Calculated properties

| Compound | Symmetry | System | Theory | Remark | Result |
|---|---|---|---|---|---|
| Zr10Ga6C | P-31m, trigonal | neutral boron interstitial defect (B_i), cell size N_atoms = 34 | PBEsol | - | density of states within about 0.4 eV of the Fermi energy 0.760 states/eV per atom |
| Co2FeSi | Fm-3m | Pt substituting for Si, 1 in 8 | BEEF-vdW | - | density of states within about 0.4 eV of the Fermi energy 0.795 states/eV per atom; spin polarisation of the electronic states near the Fermi level -50.67 %; net magnetic moment of the simulation cell (spin only) 43.28 μ_B; largest local magnetic moment (spin contribution) 2.852 μ_B |
| L12 TiPt3 | Pm-3m | Sc substituting for Pt, 16.7% Sc | OFR2 | - | density of states within about 0.4 eV of the Fermi energy 0.862 states/eV per atom |
| Ti4Cr2C3N3 | P3m1, trigonal | chlorine substitutional on carbon (Cl_C) (site 3 of 3), substituted fraction x = 1/12 | r2SCAN | - | density of states within about 0.4 eV of the Fermi energy 0.260 states/eV per atom; spin polarisation of the electronic states near the Fermi level -20.96 %; net magnetic moment of the simulation cell (spin only) 14.31 μ_B; largest local magnetic moment (spin contribution) 2.695 μ_B |
| Ti7MoCN3 | Cm, monoclinic | neutral vacant titanium site (Va_Ti) (site 6 of 7), cell size N_atoms = 36 | r²SCAN+SOC | - | density of states within about 0.4 eV of the Fermi energy 0.547 states/eV per atom |
| β-cobalt aluminide | - | silicon substitutional on aluminum (Si_Al), substituted fraction x = 1/16 | HSE06 | - | density of states within about 0.4 eV of the Fermi energy 0.336 states/eV per atom |
| Ca2Pd3Si | R-3m, rhombohedral | - | LDA | - | density of states within about 0.4 eV of the Fermi energy 0.378 states/eV per atom |
| Ba2Au3InGa4 | P-4m2, tetragonal | neutral vacant gold site (Va_Au) (5-fold site), cell size N_atoms = 30 | r2SCAN | - | density of states within about 0.4 eV of the Fermi energy 0.477 states/eV per atom |
| normal spinel nickel aluminate | - | zinc substitutional on aluminum (Zn_Al), substituted fraction x = 1/16 | r2SCAN | doubtful: the cells may be in different spin or electronic states, so their differences needn't come from the stated change | density of states within about 0.4 eV of the Fermi energy 0.141 states/eV per atom; largest local magnetic moment (spin contribution) 1.776 μ_B |
| SrY3Zn4 | P4/mmm | - | HSE06 | - | density of states within about 0.4 eV of the Fermi energy 0.597 states/eV per atom |
| Zr2Ti3V3N4 | Pm, monoclinic | - | HSE12 | - | density of states within about 0.4 eV of the Fermi energy 0.309 states/eV per atom |
| ZrSnS2Te2 | P-3m1 | neutral Zr vacancy, 24-atom cell | r²SCAN+D3(BJ) | - | density of states within about 0.4 eV of the Fermi energy 0.229 states/eV per atom |
| Ta4Nb2C5 | C2/m, monoclinic | chlorine substitutional on carbon (Cl_C) (site 3 of 3), 20% Cl doping | AM05 | - | density of states within about 0.4 eV of the Fermi energy 0.446 states/eV per atom |
| SrRu2IrGa4 | R-3m | neutral Ir vacancy, 32-atom cell | HSE06 | - | density of states within about 0.4 eV of the Fermi energy 0.402 states/eV per atom |
| BaSr2CaMg4Co4Ga8 | I4/mmm, tetragonal | - | PBEsol | - | density of states within about 0.4 eV of the Fermi energy 0.559 states/eV per atom; frequency of the highest optical mode at Γ in the computed cell 399.0 cm-1; mixing energy relative to BaSrMg2Co2Ga4 and SrCaMg2Co2Ga4 in the P4/mmm structure -7.609 meV per atom |
| Ti3MoCo2Si3 | Amm2, orthorhombic | manganese substitutional on titanium (Mn_Ti) (site 2 of 2), substituted fraction x = 1/12 | HSE12s | doubtful: the cells may be in different spin or electronic states, so their differences needn't come from the stated change | density of states within about 0.4 eV of the Fermi energy 0.298 states/eV per atom; spin polarisation of the electronic states near the Fermi level 14.49 %; net magnetic moment of the simulation cell (spin only) 12.93 μ_B |
| TiSi3TaC5 | P3m1, trigonal | neutral vacant titanium site (Va_Ti), cell size N_atoms = 40 | r2SCAN | - | density of states within about 0.4 eV of the Fermi energy 0.198 states/eV per atom |
| La2Pt3AuAl4 | P-4m2, tetragonal | neutral vacant gold site (Va_Au), cell size N_atoms = 40 | r²SCAN+SOC | - | density of states within about 0.4 eV of the Fermi energy 0.619 states/eV per atom |
| ScRhAu2 | P4/mmm | Zr substituting for Sc, 1 in 8 | LDA | - | density of states within about 0.4 eV of the Fermi energy 0.261 states/eV per atom |
| D03 Cu3Al | - | chromium substitutional on aluminum (Cr_Al), substituted fraction x = 1/8 | r2SCAN | - | density of states within about 0.4 eV of the Fermi energy 0.266 states/eV per atom; spin polarisation of the electronic states near the Fermi level -0.77 %; net magnetic moment of the simulation cell (spin only) 4.032 μ_B; largest local magnetic moment (spin contribution) 3.549 μ_B |
| CoPt3Ni2 | Cmmm, orthorhombic | - | WC | - | density of states within about 0.4 eV of the Fermi energy 1.315 states/eV per atom; spin polarisation of the electronic states near the Fermi level -39.78 %; largest local magnetic moment (spin contribution) 1.883 μ_B |
| Mg4La5Ag | P4/mmm | In substituting for Ag, 1 in 4 | HSE03 | - | density of states within about 0.4 eV of the Fermi energy 0.930 states/eV per atom |
| Nb3W3Mo | Cm, monoclinic | bismuth substitutional on tungsten (Bi_W) (site 1 of 3), substituted fraction x = 1/12 | r2SCAN | - | density of states within about 0.4 eV of the Fermi energy 0.647 states/eV per atom |
| Nb4InGaC2 | P-6m2, hexagonal | neutral vacant carbon site (Va_C), cell size N_atoms = 32 | PBEsol | - | density of states within about 0.4 eV of the Fermi energy 0.493 states/eV per atom |
| ZrMn4In | F-43m, cubic | - | r2SCAN | - | density of states within about 0.4 eV of the Fermi energy 0.576 states/eV per atom; spin polarisation of the electronic states near the Fermi level -0.77 %; largest local magnetic moment (spin contribution) 3.702 μ_B |
| Ti3Ta2NbRu6 | I4mm | - | HSE06 | - | density of states within about 0.4 eV of the Fermi energy 0.686 states/eV per atom |
| Ba4SbS2 | P2_1/m, monoclinic | neutral hydrogen interstitial defect (H_i), cell size N_atoms = 28 | r2SCAN | - | density of states within about 0.4 eV of the Fermi energy 0.455 states/eV per atom |
| NbRu2RhAl2 | P4mm, tetragonal | gold substitutional on ruthenium (Au_Ru) (8-fold site), substituted fraction x = 1/8 | r2SCAN | - | density of states within about 0.4 eV of the Fermi energy 0.452 states/eV per atom |
| Pd2NiAg3Sn2 | Pm | Li substituting for Pd (site 2 of 2), 1 in 8 | HSE06 | - | density of states within about 0.4 eV of the Fermi energy 0.319 states/eV per atom |
| RhPt2Zn4 | I4/mmm, tetragonal | neutral vacant rhodium site (Va_Rh), cell size N_atoms = 28 | vdW-DF-cx | - | density of states within about 0.4 eV of the Fermi energy 0.339 states/eV per atom |
| 1T-tantalum disulfide | - | zirconium substitutional on tantalum (Zr_Ta), 11.1% Zr doping | r²SCAN+D3(BJ) | - | density of states within about 0.4 eV of the Fermi energy 0.438 states/eV per atom |
| Ba2GaAl | R3m, rhombohedral | neutral vacant aluminum site (Va_Al), cell size N_atoms = 28 | r2SCAN | - | density of states within about 0.4 eV of the Fermi energy 0.821 states/eV per atom |